Computed values

* thermal ALD of NiSi on Ni/Si-terminated NiSi(111) from Ni(EtCp)2, then Si3H8, doses: 10 Pa for 2 s then 100 Pa for 10 s, with 5 s purges: a mean-field microkinetic model on RPBE//rev-vdW-DF2 (worse than guessing on published processes) (remark: this model missed its lab check; growth from the precursor alone may be false; the model has no sink for the precursor's carbon, so any that stays limits growth; no growth of NiSi; that may be false, as this functional puts deposition too far uphill) net Ni atom uptake per ALD cycle at 200 °C 0.00 atoms/nm², net Si atom uptake per ALD cycle at 200 °C 0.00 atoms/nm², net Ni atom uptake per ALD cycle at 300 °C 0.00 atoms/nm², net Si atom uptake per ALD cycle at 300 °C 0.00 atoms/nm², net Ni atom uptake per ALD cycle at 400 °C 0.00 atoms/nm², net Si atom uptake per ALD cycle at 400 °C 0.00 atoms/nm²